Simulation summary

layered LiRhO2 [R-3m], holes
functional: HSE06+SOC
600 K Seebeck coefficient when doped to 1e+18 carriers per cubic centimeter: 844 μV K⁻¹
600 K Seebeck coefficient when doped to 1e+19 carriers per cubic centimeter: 646 μV K⁻¹
600 K Seebeck coefficient when doped to 1e+20 carriers per cubic centimeter: 447 μV K⁻¹
600 K Seebeck coefficient when doped to 1e+21 carriers per cubic centimeter: 250 μV K⁻¹

Y2HfO5 [#63], negative charge carriers (e⁻)
functional: r²SCAN+SOC
300 K Seebeck coefficient when doped to 1e+18 carriers per cubic centimeter: -412 μV K⁻¹
300 K Seebeck coefficient when doped to 1e+19 carriers per cubic centimeter: -220 μV K⁻¹
300 K Seebeck coefficient when doped to 1e+20 carriers per cubic centimeter: -72 μV K⁻¹

Zn2SnSiAs4 [#82]
functional: r²SCAN
hole Fröhlich polaron binding energy: 5 meV
large-polaron binding energy for electrons: 2 meV

chalcopyrite AgGaS2, negative charge carriers (e⁻)
functional: HSE06+SOC
600 K Seebeck coefficient when doped to 1e+18 carriers per cubic centimeter: -375 μV K⁻¹
600 K Seebeck coefficient when doped to 1e+19 carriers per cubic centimeter: -188 μV K⁻¹
600 K Seebeck coefficient when doped to 1e+20 carriers per cubic centimeter: -60 μV K⁻¹

K6CdTe4 [#186]
functional: r²SCAN+rVV10 and r²SCAN
dimensionless Fröhlich coupling strength for electrons: 1.72
electron polaron binding energy: 31 meV
electron effective mass including polaronic renormalisation: 0.42 m₀
hole Fröhlich coupling constant: 3.22
hole-polaron binding energy Eb: 60 meV
average longitudinal optical (LO) phonon energy: 18 meV

Ca2Mg2As2O [#139], for T = 600 K
functional: r²SCAN
third- to second-order force ratio F3/F2 in percent at classical thermal displacements: 21
four-phonon percentage of the total scattering rate of heat-carrying phonons: 16
coherences' conductivity κC as a percentage of total lattice thermal conductivity: 9

B3AsO6 [#5]
functional: r²SCAN
remark: signs depend on the cell's orientation
ionic Pockels coefficient r43: -7.34 pm/V
ionic Pockels coefficient r63: 5.35 pm/V
ionic Pockels coefficient r41: 4.55 pm/V
ionic Pockels coefficient r61: -4.90 pm/V
ionic Pockels coefficient r32: -1.01 pm/V
ionic Pockels coefficient r12: -1.13 pm/V

CaRh2P2 [#139]
functional: r²SCAN
electrical resistivity along the a axis at 300 K: 100 μΩ cm
resistivity parallel to c at 300 K: 36 μΩ cm

Na2Co(HPO3)2 [#19]
functional: r²SCAN+U
O a-axis RMS displacement at 298 K: 0.125 Å
rms displacement of O along the b axis at 298 K: 0.124 Å
root-mean-square displacement of oxygen along the c axis at 298 K: 0.115 Å

SrGa4O7 [#15], Ga 2p photoelectron line, reference: gallium, in space group 64
functional: r²SCAN
binding energy EB (E_VBM = 0): 1115.50 eV
core-level shift (CLS): -0.90 eV
initial-state shift: -3.27 eV
final-state contribution to the core-level shift: 2.37 eV

Nb2CTeS [P3m1]
functional: PBEsol+SOC
transition temperature Tc calculated with μ* set to 0.10: 0.00 K
transition temperature Tc calculated with μ* set to 0.16: 0.00 K

TaNbMn2 [#123]
functional: r²SCAN
unscreened plasma energy ħω_pl: 4.9 eV
root mean square electron velocity on the Fermi surface: 0.71 ×10⁶ m/s
DOS at EF summed over both spin channels: 0.26 per eV per atom
λep: 0.13
electron–phonon transport coupling constant λtr: 0.12
phonon energy at which the cumulative transport electron-phonon coupling reaches half its total: 29 meV

Cu2CdGeSeS3 [#8]
functional: HSE06+SOC
intrinsic S at T = 900 K (DOS scattering model): -765 μV K⁻¹

HfPdAs [#189]
functional: PBEsol+SOC
maximum phonon energy: 31 meV

NiV(PO4)2 [P21/m]
functional: PBEsol+U
remark: without LO-TO splitting
highest Γ-point phonon frequency: 1230 1/cm

Cu2CdGeTeS3 [#8], negative charge carriers (e⁻)
functional: r²SCAN+SOC
remark: The undoped crystal's own electrons and holes change the coefficient by 10 μV/K or more up to 10¹⁸ per cm³ at 600 K and up to 10¹⁹ at 900 K, and the second set's often at heavier doping and lower temperature too. Those values hang on the gap, and on giving electrons and holes the same relaxation time. r2SCAN usually makes a gap too narrow. HSE06 gives these bands a gap of 1.17 eV
300 K Seebeck coefficient when doped to 1e+18 carriers per cubic centimeter: -229 μV K⁻¹
300 K Seebeck coefficient when doped to 1e+19 carriers per cubic centimeter: -84 μV K⁻¹
300 K Seebeck coefficient when doped to 1e+20 carriers per cubic centimeter: -48 μV K⁻¹

BaGe2P2 [#105]
functional: r²SCAN
remark: signs depend on the cell's orientation
nonlinear optical coefficient d33: 79.4 pm/V
nonlinear optical coefficient d31: 16.7 pm/V

SrCaMgSi2O7 [P21]
functional: r²SCAN
remark: without LO-TO splitting
highest Γ-point phonon frequency: 1016 1/cm

KGaPH [P3m1], at 300 K
functional: r²SCAN
median mean free path of heat carriers: 15 nm
median group velocity of heat-carrying phonons: 2.6 km/s
median τ of heat-carrying phonons: 5.4 ps

orthorhombic TbCoO3
functional: r²SCAN+U
averaged Tb self-IFC: 245 N/m
averaged Co self-IFC: 427 N/m
averaged O self-IFC: 225 N/m

Sr2P2TeO9 [#2], negative charge carriers (e⁻)
functional: r²SCAN+SOC
300 K Seebeck coefficient when doped to 1e+18 carriers per cubic centimeter: -604 μV K⁻¹
300 K Seebeck coefficient when doped to 1e+19 carriers per cubic centimeter: -406 μV K⁻¹
300 K Seebeck coefficient when doped to 1e+20 carriers per cubic centimeter: -211 μV K⁻¹
300 K Seebeck coefficient when doped to 1e+21 carriers per cubic centimeter: -45 μV K⁻¹

ThSe2 [#62]
functional: r²SCAN+rVV10
Th root mean square displacement (1D RMSD) at 298 K: 0.088 Å
Se root mean square displacement (1D RMSD) at 298 K: 0.091 Å

CrN [#187]
functional: r²SCAN
enthalpy of formation: -0.53 eV/atom
experimental value: CrN (Fm-3m): formation enthalpy -121 kJ/mol (298 K)

alpha-MnMoO4-type CrVO4 [#12], for T = 300 K
functional: r²SCAN+U
phonon thermal conductivity (κph): 9.4 W/mK
κL (isotopically pure): 9.4 W/mK
lattice thermal conductivity including grain-boundary scattering (100 nm grains): 5.6 W/mK
lattice contribution to the thermal diffusivity: 3.7 mm²/s
constant-volume heat capacity: 2.50 MJ/(m³ K)
heat-capacity-weighted anharmonic linewidth (% of frequency): 1.3

KYGeS4 [#4]
functional: r²SCAN+rVV10
averaged K self-IFC: 25 N/m
averaged Y self-IFC: 122 N/m
averaged Ge self-IFC: 287 N/m
averaged S self-IFC: 129 N/m

BaSn [#63]
functional: HSE06+SOC
intrinsic Seebeck coefficient along the a axis at 300 K: 5 μV K⁻¹
intrinsic Seebeck coefficient along the a axis at 600 K: 15 μV K⁻¹
intrinsic Seebeck coefficient along the a axis at 900 K: 25 μV K⁻¹
intrinsic Sbb(300 K): -48 μV K⁻¹
intrinsic Sbb(600 K): -96 μV K⁻¹
intrinsic Sbb(900 K): -132 μV K⁻¹

Ho2CuGe4O12 [P-1]
functional: r²SCAN and HSE06
high-frequency dielectric constant: 3.23
vibrational part of the static dielectric constant: 4.97
index of refraction (n): 1.80
refractive index anisotropy (Δn): 0.070
reflectivity below the band gap: 0.081
electronic polarizability: 25.3 Å³ per formula unit

Cu2MgSnSe4 [I-42m], at 300 K
functional: r²SCAN
median mean free path of heat carriers: 170 nm
median group velocity of heat-carrying phonons: 2.1 km/s
median τ of heat-carrying phonons: 77 ps

Gd5V2O12 [#5]
functional: r²SCAN+U
Gd a-axis RMS displacement at 298 K: 0.062 Å
rms displacement of Gd along the b axis at 298 K: 0.065 Å
root-mean-square displacement of gadolinium along the c axis at 298 K: 0.065 Å
V a-axis RMS displacement at 298 K: 0.059 Å
rms displacement of V along the b axis at 298 K: 0.064 Å
root-mean-square displacement of vanadium along the c axis at 298 K: 0.074 Å

MgNiF4 [#109], for T = 300 K
functional: r²SCAN+U
phonon thermal conductivity (κph): 14 W/mK
κL (isotopically pure): 14 W/mK
lattice thermal conductivity including grain-boundary scattering (100 nm grains): 10 W/mK
lattice contribution to the thermal diffusivity: 4.5 mm²/s
constant-volume heat capacity: 3.09 MJ/(m³ K)
heat-capacity-weighted anharmonic linewidth (% of frequency): 1.3

NH6PO4 [I-42d]
functional: r²SCAN
directionally averaged high-frequency permittivity: 2.32

MoAl12 [Im-3]
functional: r²SCAN
averaged Mo self-IFC: 268 N/m
averaged Al self-IFC: 99 N/m